Simulation summary

* low-density amorphous structure of InGaZnO4 at 4.75 grams per cubic centimetre, In atom (neighbours O at 2.00, 2.07, 2.08, 2.21 and 2.22 Å; nearest metal Ga at 2.96 Å; 4.88 Å from the defect) at an O vacancy (charge +1; the missing O was bonded to 2 In and 1 Ga; nearest metals Ga at 1.9 Å, In at 2.0 Å, In at 2.5 Å, Ga at 3.3 Å and In at 3.7 Å): r2SCAN (remark: a learned potential made the glass; this form is never the stable one in HSE06) l = 0 component of the spin population in the atom's PAW augmentation sphere 0.002 electrons, p-orbital spin population in the atom's PAW sphere 0.002 electrons, on-site d spin population (PAW sphere) 0.001 electrons